Simulation summary

WO₂Cl₂* → WOCl₂* + O* on I-precovered, Si-terminated tetragonal WSi₂(112) (5.6 I/nm²), 1.24 nm² cell; optB88-vdW//rev-vdW-DF2 (remark: the same calculation in rev-vdW-DF2 missed its lab check on clean surfaces' barriers; the surface itself rearranges; the layer rearranges into a lower form than its reference; an adsorbed state may be short-lived; counts from the reactant's rearranged layer; the top may be too high, as its layer is in a higher form than the reactant's; may include a further rebuilding of the surface); activation barrier from the adsorbed reactant 0.69 eV
hydroxylated α-Al₂O₃(0001) (15.3 bridging OH/nm²), surface O atom (bonded to 2 Al, and to Al of the adsorbate; accepting an H bond from O; 0.1 Å below the adsorbate-free surface's top heavy atom) beside the adsorbed product of the step O-AlMe(OiPr)* + O3 → O-Al(OiPr)(OOOMe)* (earlier: AlMe2(OiPr) monomer binds at O-H and loses Me as CH4), coverage 0.73 per nm²; HSE06 ΔSCF on r2SCAN+rVV10 geometries (remark: its lab check passed, but had no case like this; the product may have lower forms); core-level O 1s binding energy (from the vacuum level of the adsorbate-free surface, calibrated to one measured line) 533.82 eV; core-level O 1s binding-energy shift (relative to the substrate's own line) -0.34 eV
wurtzite GaN, Ta interstitial (Taᵢ), charge +3, no free-carrier scattering, averaged over directions; HSE06 (partly with r2SCAN force constants) + T-matrix and Boltzmann transport (remark: the same calculation in r2SCAN missed its lab check on dopants that give free carriers; the defect's scattering is probably a little low; rough, as a distortion around the defect is nearly unstable); threshold defect concentration (lowering the lattice thermal conductivity at 300 K by 10%) 1.1e+18 cm⁻³; threshold defect concentration (lowering the lattice thermal conductivity at 300 K by 50%) 1.6e+19 cm⁻³
rutile TiO₂ (P4₂/mnm, no. 136), Co-for-Ti substitution (Co_Ti), charge -2, spin 3/2, about D2h symmetry, nucleus: O with 3 Ti at 1.95 to 1.97 Å, 4.53 Å from the atom with the most spin, mean of 2 alike; PBEsol on HSE06 geometries; isotropic ¹⁷O hyperfine coupling a -0.30 MHz; axial ¹⁷O hyperfine coupling b (A∥ = a + 2b) -0.23 MHz; quadrupole coupling eQVzz/h of ¹⁷O 0.92 MHz; net spin on the atom (in its Voronoi cell) 0.004 electrons
wurtzite-structure ZnO with 8.33% of its cation sites occupied by Ca, (0001) film at -1% biaxial strain, one quasi-random Zn44Ca4O48 cell, lowest unconstrained path found for polarization reversal in 48 formula units; DFT-r2SCAN (remark: not checked against measurements); switching barrier 56.1 meV per formula unit
NbB₂ (P6/mmm, no. 191), Fe diffusion by exchange with a vacancy, on Nb's site, paired with a vacancy of Nb; optB86b-vdW on r2SCAN geometries (remark: not checked against measurements); solute-vacancy binding energy (positive if they attract) -0.02 eV
amorphous oxide of In and Ga in the atomic ratio 3:1, Ga atom (bonded to 4 O; 3.24 Å from the defect) at interstitial H (charge -1; as a hydroxyl; nearest metals In at 2.6 Å, In at 2.6 Å, In at 3.0 Å, In at 3.0 Å and Ga at 3.2 Å); DFT-r2SCAN (remark: such values missed their lab check; a learned potential made the glass; it may ionize in a larger cell; metals trap two of the electrons, and in HSE06 such forms are almost never as stable as charge +1; includes a lasting rearrangement of the glass); quadrupole coupling C_Q of ⁷¹Ga 25.1 MHz; field-gradient asymmetry η 0.27
reaction Hdmap* → dmap* + H* on Al/Cu-terminated θ-CuAl2(101), Hdmap: 1-dimethylamino-2-propanol, dmap: 1-dimethylamino-2-propoxide; optB88-vdW//rev-vdW-DF2 (remark: the same calculation in rev-vdW-DF2 missed its lab check); activation barrier from the adsorbed reactant 0.34 eV; energy of the transition state relative to the gas-phase reactant -1.19 eV
adsorbate-free Mo(110), band of the antisymmetric C-H stretch of CH3 bonded to N (2 modes per cell) at the reacting site after the step NMe2* → NMe* + CH3* (earlier: NMe2 is adsorbed alone), 1.1 nm² cell; DFT-PBEsol (remark: such values missed their lab check in r2SCAN+rVV10; the product may have lower forms); harmonic wavenumber (intensity-weighted mean) 2980 cm-1
OH/H-terminated AlN(10-10) (one OH on each top-layer Al, one H on each top-layer N), Cl atom (bonded to Al; accepting an H bond from O; one of 3 alike) of intact adsorbed AlCl3, coverage 1.08 per nm²; PBEsol ΔSCF on r2SCAN+rVV10 geometries (remark: its lab check passed, but had no case like this; the surface is metastable, as it has a lower form; a bond of the surface opens); core-level Cl 2p3/2 binding energy (from the vacuum level of the adsorbate-free surface, calibrated to one measured line) 203.58 eV
gaseous Si(OSiH3), name: (siloxo)silicon; binary-encounter-Bethe (BEB) theory on G0W0 levels//ωB97X-D3(BJ) (remark: not checked against measurements); electron energy at the peak of the ionization cross section 63 eV
near-interface V_O–H defect in the o-Hf₀.₅Zr₀.₅O₂(100)/a-Al₂O₃ stack, 0.0 Å into the amorphous Al2O3 from interface 1; HISS (remark: one site in one model; shallow levels aren't counted; the passivant doesn't stay bonded at the defect; its depth differs with its charge); stable charge with the Fermi level at the VBM of orthorhombic Hf0.5Zr0.5O2 3 e; stable charge with the Fermi level at the CBM of orthorhombic Hf0.5Zr0.5O2 -1 e
amorphous BN (sp²-bonded) containing one interstitial Sb atom, charge -1, Fermi level at mid-gap, mean over cells' lowest sites; r2SCAN+rVV10 on r2SCAN geometries (remark: not checked against measurements; the glass is a bond-switching model; the guest binds to a flaw of the glass in some cells; an electronic state is unsure; the glass settled further in some cells); solution energy (against bulk Sb) 1.14 eV; solution energy (against a free Sb atom) -1.65 eV
HfZrO₄ (Pc, no. 7), Cr-for-Hf substitution (Cr_Hf), polar orthorhombic phase, Hf and Zr in alternate (001) planes, charge +1, spin 1/2, about C1 symmetry, nucleus: O with 1 Cr at 1.83 Å, 1 Hf at 2.09 Å and 1 Zr at 2.24 Å, 1.83 Å from the atom with the most spin; r2SCAN on HSE06 geometries (remark: may be spin-contaminated); quadrupole coupling eQVzz/h of ¹⁷O -3.60 MHz; net spin on the atom (in its Voronoi cell) 0.003 electrons
(2×2)-O_hcp/Ru(0001) at θ_O = 0.25, C atom (in C6H5S; bonded to H and 2 C, and to Ru of the surface; C-C 1.44 to 1.45 Å, C-surface Ru 2.20 Å; one of 3 alike) of reacted PhSH (split into C6H5S (on O and Ru) and H (on Ru)), coverage 0.99 per nm²; RPBE ΔSCF on r2SCAN+rVV10 geometries (remark: not checked against measurements; other products may be lower); core-level C 1s binding-energy shift (relative to C bonded to H and 2 C in gaseous PhSH, a mean over 3 such atoms, after adding the adsorbate-free surface's work function) -1.22 eV
surface reaction CF₄_ads → CF₃_ads + F_ads on single-crystal Co(0001); r2SCAN+rVV10//rev-vdW-DF2 (remark: the same calculation in rev-vdW-DF2 missed its lab check); activation barrier from the adsorbed reactant 1.45 eV; energy of the transition state relative to the gas-phase reactant 1.24 eV
OH-terminated α-cristobalite SiO₂(101) with 4.9 single Si-OH groups per nm², band of the O-H stretch of weakly hydrogen-bonded OH bonded to Si (the higher in wavenumber of 2 such; 3 modes per cell) at the reacting site before the step Al-O-H* + HfCl4 → Al-O-HfCl3* + HCl (earlier: AlMe3 monomer binds at O-H and loses Me as CH4, then H2O replaces the grafted group's Me with OH, releasing CH4 (twice)), 1.6 nm² cell; rev-vdW-DF2 (remark: not checked against measurements); infrared intensity (per cell, field normal to the surface) 67 km/mol
the reaction Ni(CH2CHCH2)2* → Ni(CH2CHCH2)(CH2CHCH)* + H* on Ni-terminated δ-Ni2Si(100) (axes b < a < c) precovered with 13.4 Si per nm², 1.05 nm² cell; rev-vdW-DF2 (remark: this method missed its lab check on clean surfaces' barriers; the surface itself rearranges); activation barrier from the adsorbed reactant 1.28 eV; energy of the transition state relative to the gas-phase reactant -1.65 eV
cubic diamond (C), complex of S at a substitutional site and the H interstitial (S_C–Hᵢ), charge 0, spin 1/2, about Cs symmetry, nucleus: H with 1 S at 1.28 Å, part of the defect, 1.28 Å from the atom with the most spin; PBEsol on HSE06 geometries; isotropic ¹H hyperfine coupling a -3.12 MHz; axial ¹H hyperfine coupling b (A∥ = a + 2b) 4.42 MHz; net spin on the atom (in its Voronoi cell) 0.016 electrons
amorphous In-Ga-Zn oxide (In:Ga:Zn = 2:3:1), O atom (of a hydroxyl; neighbours Ga at 1.88 Å (which has 4 O), In at 2.17 Å (5 O); H at 0.983 Å; 0.98 Å from the defect) at an O vacancy holding two H (charge +2; as one H on metal and a hydroxyl; the missing O was bonded to 1 In and 2 Ga; nearest metals Ga at 1.9 Å, In at 1.9 Å, Ga at 3.1 Å, Ga at 3.2 Å and Ga at 3.6 Å); DFT-r2SCAN (remark: not checked against measurements; a learned potential made the glass; includes a lasting rearrangement of the glass; without the cell's charged background, about 0.2 eV higher per unit of positive charge; with the core hole its sign may differ); initial-state O 1s binding-energy shift (relative to its element's mean in the defect-free film) 0.69 eV; initial-state O 1s binding-energy shift (relative to the same atom without the defect) 0.82 eV
WSe₂, recoiling W atom, 2H polytype, bonded to 6 Se, 150-atom cell at 0 K, at r2SCAN+rVV10's lattice, kicked about 3° off [0001], 48° from pointing at a bonded neighbour, on a line that passes 0.2 Å from the Se atom 4.9 Å ahead; r2SCAN molecular dynamics (remark: not checked against measurements; run without spin, though a magnetic state lies lower); energy stored in the relaxed damage (after a recoil of 17.2 eV) 8.15 eV
cubic Sc2O3 (Ia-3), Ta on Sc's site, on the 24d site with 6 O neighbours at a mean 2.12 Å; DD-RSH-CAM; highest stable charge 2 e; lowest stable charge -3 e
silicon (001)-2x1 passivated with chlorine except at the sites involved, reaction C2H2(g) → C2H2* (addition to dangling bonds; one C atom bonds to each site) at the two atoms of one dimer (bare Si and bare Si), 2.36 nm² cell; r2SCAN+rVV10 (remark: so low a frequency is only rough); lower bound on the transition state's imaginary frequency 81 cm-1
MgZnO₂ in space group Pmc2₁ with 3.12% Ge substitution on the Mg sublattice, 6.6×10²⁰ cm⁻³, ordered alloy, periodic array of neutral dopants, at the undoped r2SCAN lattice, no spin-orbit coupling; LAK on r2SCAN geometries (remark: not checked against measurements); calculated mean energy of the Ge s level in the gap (above the valence band edge) 1.53 eV; calculated bottom of the Ge s level in the gap (above the valence band edge) 1.46 eV; calculated top of the Ge s level in the gap (above the valence band edge) 1.55 eV; filling of the Ge s level in the gap 100 %; share on Ge of the Ge s level in the gap 29 %
amorphous oxide of In and Ga in the atomic ratio 1:5, O atom (bonded to 3 Ga; 2.77 Å from the defect) at an O vacancy holding two H (charge 0; as two H on metals; the missing O was bonded to 3 Ga; nearest metals Ga at 1.9 Å, Ga at 2.0 Å, Ga at 2.1 Å, Ga at 3.7 Å and Ga at 3.9 Å); LAK on r2SCAN geometries (remark: such values missed their lab check; a learned potential made the glass); quadrupole coupling C_Q of ¹⁷O 6.69 MHz
aqueous Si(OSiH₃)F₂-OSiH₃ + F⁻ reaction (Si–O cleavage, SiO₂ cluster model), 6 further explicit waters, etchant at 1 mol/L, associative path; r2SCAN-D4/SMD//B3LYP-D4 (remark: this method missed its lab check); Gibbs energy barrier at 25 °C (largest rise from the reactants or any minimum reached first) 37.2 kJ/mol; log10 of the Eyring rate per bond in s⁻¹ (25 °C, 1 mol/L of etchant) 6.3
monoclinic ZrO₂ (P2₁/c, no. 14), Rh-for-Zr substitution (Rh_Zr), charge 0, spin 1/2, about C1 symmetry, nucleus: Zr with 7 O at 2.06 to 2.28 Å, 3.41 Å from the atom with the most spin; DD-PBE0 on HSE06 geometries; net spin on the atom (in its Voronoi cell) 0.001 electrons
amorphous oxide of In and Ga in the atomic ratio 2:1, In atom (bonded to 6 O; to 5 O without the defect; 3.63 Å from the defect) at an O vacancy (charge +2; the missing O was bonded to 4 In; nearest metals In at 2.2 Å, In at 2.3 Å, In at 2.3 Å, In at 2.5 Å and In at 3.6 Å); HSE06 on r2SCAN geometries (remark: such values missed their lab check, which had only other elements; a learned potential made the glass); quadrupole coupling C_Q of ¹¹⁵In 224 MHz
slab model of the monoclinic ZrO₂ (-111) surface (P21/c, free-standing, 6 cation layers), bare, doped with 1 Mg for Zr and 1 O vacancy per 44 Å² cell, dopants in the second cation layer; LDA on r2SCAN+rVV10 geometries (remark: not checked against measurements; includes a move of the O vacancy to the surface); solution energy (taking up rock-salt MgO and giving off monoclinic ZrO2) 1.270 eV per Mg; change on doping in the vacuum-level step (face near the dopants minus far face) -0.61 eV
unsupported 8-cation-layer (011) slab cleaved from ferroelectric o-HfO₂ (Pca21), polar axis c, with 1 × (O added as a peroxide) on each face per 37 Å² cell; one-shot HSE06 on r2SCAN+rVV10 orbitals and geometries (remark: not checked against measurements; includes the effect of the field from its faces' net charge; the bare film is only metastable; it may have no barrier to the lower form; only metastable); energy change from the bare film (per O added as a peroxide, taking up O2, negative if favorable) 0.261 eV
amorphous 10:1:1 indium-gallium-zinc oxide, In atom (bonded to 6 O; 3.47 Å from the defect) at an O vacancy with one H 3.6 Å away (charge -1; as H on metal; the missing O was bonded to 3 In and 1 Zn; the metals nearest to the vacant site are In at 1.7 Å, In at 2.0 Å, In at 2.3 Å, In at 3.5 Å and In at 3.9 Å); DFT-r2SCAN (remark: such values missed their lab check, which had only other elements; a learned potential made the glass; it may ionize in a larger cell; metals trap two of the electrons, and in HSE06 such forms are almost never as stable as charge +1; the sign means little, as η is near 1); quadrupole coupling C_Q of ¹¹⁵In 232 MHz; field-gradient asymmetry η 0.96
2H-WS2 (P63/mmc) with Ti on 4.17% of the W sites (7.7×10²⁰ cm⁻³), bulk layered crystal, periodic array of neutral dopants, at the undoped r2SCAN+rVV10 lattice, no spin-orbit coupling; LAK on r2SCAN+rVV10 geometries (remark: not checked against measurements; its carriers just fill a band of the ordered array, and might be free in a random alloy); shift on doping of the lowest level into which the conduction band edge splits 0.029 eV; spectral weight of the lowest level into which the conduction band edge splits 56 %; shift on doping of the second-lowest level into which the conduction band edge splits 0.100 eV; spectral weight of the second-lowest level into which the conduction band edge splits 40 %